Computed values

WC run on L10 PdCu (remark: doubtful: it includes the strain energy of another functional's geometry) finished: ΔE_mix vs. Fm3̄m Pd and Fm3̄m Cu = -104.4 meV per atom
MEAM (force field) run on L12 PdCu₃ [Pm3̄m, no. 221] finished: ΔE_mix vs. Fm3̄m Pd and Fm3̄m Cu = -143.1 meV per atom